Crystal & Symmetry & Case & measured & Method & Result \\
\hline
AgLa3GeS7 & P6_3, #173 & (0001) in-plane biaxial strain of +2% & unstrained AgLa3GeS7 (hexagonal, P63): band gap = 2.5 eV & HSE06@PBE & calculated band gap 3.40 eV \\
ReWO6 & P4/mmm, #123 & (001) in-plane biaxial strain of -3.6% & - & DFT (PBE) & mean atomic volume 12.8 Å3/atom \\
Hg2SrCd & Fm-3m, #225 & - & - & PBE+rVV10L & mean atomic volume 26.4 Å3/atom \\
BAlN2 & Cm, #8 & - & - & DFT (PBE) & mean atomic volume 8.2 Å3/atom \\